First-principles data

SnPtS3Te in P3m1, No. 156, neutral Sn monovacancy (V_{Sn}), 24-atom cell by rev-vdW-DF2 → mean outward shift of the defect site's first shell of neighbours -0.160 Å, largest shift of a host atom 0.759 Å
CsSrBr3 in R3c, (11-20) surface, 8.4 Å film by PBEsol → electron affinity 2.28 eV